Computed values

1. rhombohedral LiCu (R$\bar{3}$m): DFT-PBE density of states within about 0.2 eV of the Fermi level 0.334 states/eV per atom
2. hexagonal CdZnSi (P$\bar{6}$m2), at 8 GPa: PBE+D3(BJ) density of states within about 0.2 eV of the Fermi level 0.340 states/eV per atom